Computed values

Task: estimate the RPBE//r²SCAN+rVV10 result for the etch step *Zr + *OH + HBr(g) → *Zr-Br + H2O(g) (HBr turning OH into H2O) on hydroxylated monoclinic ZrO2(-111) surface bearing 4.5 bridging OH/nm² (simulation cell with a 1.33 nm² cross-section parallel to the surface) (remark: not checked against measurements).
Answer: reaction energy from the separated reactants to the separated products -0.62 eV

Q: What does r²SCAN+rVV10 give for ZrO2 in the polar orthorhombic Pca2_1 structure with Al replacing 3.12% and Gd replacing 3.12% of the cations, charge-balanced by vacancies on 1.56% of the O sites (no applied stress, Zr30AlGdO63 quasirandom supercell (one configuration), homogeneous reversal via polar-spacer layer interchange) (remark: this method missed its lab check; real films switch at far lower fields)?
A: The forward intrinsic coercive field (maximum-slope estimate from the switching path) is 6.7 MV/cm and the intrinsic coercive field from the maximum slope of the switching path, backward is 4.9 MV/cm.

Task: estimate the rev-vdW-DF2 result for cyclo[C(CCO)CCHCHCH] adsorbed on Rh(211).
Answer: net Bader charge of the adsorbate -0.80 e, work function shift on adsorption at 1 adsorbate per 1.07 nm² -0.22 eV and harmonic ν_max of the adsorbate 3090 cm-1

Task: estimate the PBE0-D3(BJ)//ωB97X-D3(BJ) result for the gas-phase ion-pair formation e⁻ + HfF4(NHMe2) → HfF4⁻ + HNMe2⁺ + e⁻ (remark: not checked against measurements).
Answer: thermodynamic threshold (T = 0 K) 8.77 eV

Task: estimate the optB88-vdW//rev-vdW-DF2 result for the surface reaction CH2ICHO(ads) + O(ads) → CH2ICO(ads) + OH(ads) on Ru(0001) (remark: the same calculation in rev-vdW-DF2 missed its lab check; only an estimate, as no saddle converged; a reactant or product has no intact minimum).
Answer: Ea relative to separately adsorbed reactants 1.04 eV

Q: What does DD-RSH-CAM give for nickel on the germanium site in alpha-germanium selenide (remark: this method missed its lab check)?
A: The stable dopant charge state q (the only one) is 0.00 e.

Task: estimate the harmonic transition-state theory on RPBE//rev-vdW-DF2 result for the reaction Ni(dmap)2* + H* → Ni(dmap)* + Hdmap* on Ni/Si-terminated NiSi(111) (Hdmap: 1-dimethylamino-2-propanol, dmap: 1-dimethylamino-2-propoxide) (remark: the saddle is only one stage's, and another may be higher; DFT didn't follow the whole path).
Answer: lg(kf/s⁻¹) at 200 °C, site-normalised, unit coverages 3.3, lg(kf/s⁻¹) at 300 °C, site-normalised, unit coverages 5.0, lg(kf/s⁻¹) at 400 °C, site-normalised, unit coverages 6.3 and log10 of the reverse rate constant in s⁻¹ at 300 °C, per site at unit coverages -13.3

Task: estimate the r²SCAN with HSE06 band edges result for iron on the aluminum site in monoclinic YAl3N4 (Cm, #8) (ordered alloy, Wyckoff position 2a, coordinated by 4 N at an average distance of 1.96 Å) (remark: this method missed its lab check on levels).
Answer: ZPL (h⁺ capture at q = -1) 2.66 eV, dFC (hole capture, initial charge state -1) 0.97 eV, mean phonon energy ħω for hole capture at q = -1 42 meV, lower bound on the Huang–Rhys factor S for hole capture in charge state -1 23.0, classical nonradiative hole-trapping barrier (defect charge -1 before capture) 0.73 eV and luminescence band width at 300 K for capture of a hole by the defect with charge -1 0.58 eV

Q: What does rev-vdW-DF2 give for gaseous Zr2(C6H15NSi)2(NMe2)4 in the saturated vapor over solid Zr2(C6H15NSi)2(NMe2)4 (C6H15NSi has SMILES CC(C)(C)[Si](C)(C)[N-2]) (crystal of discrete molecules packed in P21/c, 2 f.u. in the primitive cell) (remark: this method missed its lab check on differences between like compounds; melting and decomposition are ignored; this method overstates metal-organics' vapor pressures, on average over tenfold; a very soft mode may overstate the entropy and pressure; this functional's sublimation energies depend on the pseudopotentials)?
A: The mol. frac. at temp. where VP is 1 Torr is 1.

Q: What does ωB97X-D3(BJ) give for the transition state of the gas-phase reaction Si(CH3)3(N(CH3)2) + SiH(OSiH3)3 → SiH(CH3)3 + Si(OSiH3)3(N(CH3)2) (singlet path; second reactant: a molecular model of a hydride; surface modeled: silica)?
A: The incipient Si–N bond distance is 1.82 Å and the Mayer's bond order for the nascent silicon-nitrogen bond is 0.86.

Task: estimate the PBE0-D3(BJ)/SMD//B3LYP-D4 result for the aqueous cleavage of the Si-O bond of Si(OSiH3)3-OH (a cluster model of SiO2) by F⁻ (3 further explicit waters, etchant at 1 mol/L, associative path) (remark: this method missed its lab check).
Answer: effective activation Gibbs energy at 25 °C (maximum rise above the lowest preceding minimum, reactants included) 92.2 kJ mol⁻¹ and per-bond log10 TST rate (rate in s⁻¹) for 1 M etchant at T = 25 °C -3.4

Q: What does HSE06 on r²SCAN geometries give for an O atom (bonded to 1 In and 2 Ga at 1.80 to 2.25 Å) in a-InGaZnO4 at a low density of 5.53 g/cm³ (non-defective cell, melt-quench realization 1) (remark: such values missed their lab check; a learned potential made the glass)?
A: The NQCC C_Q for ¹⁷O is 5.04 MHz.